{"compound": "LiZr5", "space_group": "P4/mmm, tetragonal", "method": "WC", "density of states within about 0.2 eV of the Fermi level [states/eV per atom]": 1.179}
{"compound": "Ru2RhNiAl4", "space_group": "Pmm2", "system": "-3% uniaxial strain along [100], other dimensions held", "method": "HSE06", "density of states within about 0.2 eV of the Fermi level [states/eV per atom]": 0.151, "energy relative to the unstrained cell [meV/atom]": 14.48, "uniaxial stress, positive in tension [GPa]": -12.40}
{"compound": "Ga3PAs2", "space_group": "I-4m2, tetragonal", "method": "PBEsol", "volume [Å³/atom]": 21.8}
{"compound": "Hg2Mg2Se3Te", "space_group": "P3m1, trigonal", "method": "PBEsol", "volume [Å³/atom]": 29.1}
{"compound": "Cu2Ni", "space_group": "C2/m, monoclinic", "method": "PBEsol", "formation energy [eV/atom]": 0.02}
{"compound": "Rh3In4", "space_group": "Cmmm", "method": "LDA (VWN)", "density of states within about 0.2 eV of the Fermi level [states/eV per atom]": 0.491}
{"compound": "Tl2PdHgCl6", "space_group": "C2/m", "method": "LDA", "volume [Å³/atom]": 24.4}
{"compound": "ordered InAs0.75Sb0.25", "space_group": "R3m, rhombohedral", "system": "-1.5% biaxial strain in the (0001) plane", "method": "r2SCAN+SOC", "energy relative to the unstrained cell [meV/atom]": 4.831, "mean in-plane stress, positive in tension [GPa]": -1.748}
{"compound": "ordered Mg0.5Zn0.5O", "space_group": "Pmn21, orthorhombic", "method": "LDA", "volume [Å³/atom]": 12.0}
{"compound": "ZnRh2Mo", "space_group": "P4/mmm, tetragonal", "method": "LDA (VWN)", "density of states within about 0.2 eV of the Fermi level [states/eV per atom]": 0.587, "mean Fermi velocity [10⁵ m/s]": 5.611}
{"compound": "MgHfF6", "space_group": "Fm-3m", "method": "PBEsol", "remark": "without LO-TO splitting", "highest zone-center phonon [cm-1]": 656}
{"compound": "Be2SSe", "space_group": "P-4m2", "system": "+2% biaxial strain in the (100) plane, other dimensions held", "method": "vdW-DF3-opt2", "energy relative to the unstrained cell [meV/atom]": 7.499, "mean in-plane stress, positive in tension [GPa]": 4.000}
{"compound": "Sn2HfS5Se", "space_group": "Cm, monoclinic", "method": "r2SCAN+D3(BJ)", "lowest optical phonon at the zone centre (negative if imaginary) [cm⁻¹]": 36.69}
{"compound": "Zn3Cd3Se2Te4", "space_group": "Cm, monoclinic", "method": "PBEsol0", "theoretical band gap [eV]": 1.72}
{"compound": "antiperovskite La3InN", "space_group": "Pm-3m", "method": "PBEsol", "formation energy [eV/atom]": -0.95}
{"compound": "YNiSi", "space_group": "P-6m2", "method": "SevenNet-l3i5 (machine-learned potential)", "remark": "doubtful: it relaxed to a cell whose proportions differ from the given one's by over 8%", "volume [Å³/atom]": 18.2}